Calculated properties

| Formula | Space group | System | Theory | Remark | E(q = 0, Req of q = -1) − E(q = 0, Req of q = 0) [eV] | Huang-Rhys parameter for charge state 0, from the relaxed geometry of charge state -1 | Energy of the effective phonon mode at charge 0, 1D configuration coordinate for the 0/-1 transition [meV] | E(q = -1, Req of q = 0) − E(q = -1, Req of q = -1) [eV] | Huang-Rhys parameter for charge state -1, from the relaxed geometry of charge state 0 | Energy of the effective phonon mode at charge -1, 1D configuration coordinate for the 0/-1 transition [meV] |
|---|---|---|---|---|---|---|---|---|---|---|
| diamond cubic Si | Fd-3m, cubic | interstitial carbon neighboring substitutional indium (C_i–In_Si), N↑ − N↓ equivalent to 1 μB at q = 0 and 0 μB at q = -1 | HSE06 | such values missed their lab check | 0.10 | 3.4 | 29 | 0.10 | 3.4 | 30 |